According to TASK on r2SCAN geometries, Sn-substituted 4H-SiC (P63mc, 2.78% of Si atoms replaced, dopant density 1.3×10²¹ cm⁻³) (periodically repeated neutral dopants, h site coordinated by 4 C, r2SCAN lattice constants of the pristine host, site symmetry 3m, no SOC) (remark: the same calculation in HSE06 missed its lab check; another form is close in energy, and other methods may prefer it) has a calculated change in the gap between the host-like VBM and CBM on doping of -0.014 eV.

At the PBEsol on r2SCAN geometries level, the mean line of the regular Zr atoms 3 to 5.5 Å from the metal in the orthorhombic Hf0.5Zr0.5O2 in a stack of TiN(111)/orthorhombic Hf0.5Zr0.5O2/TiN(111) stack with 5.6 additional O atoms per nm² (remark: one small model of the interface; the oxide has a head-to-head domain wall) shows a site-to-site standard deviation of the initial-state Zr 3d binding energy shift of 0.15 eV.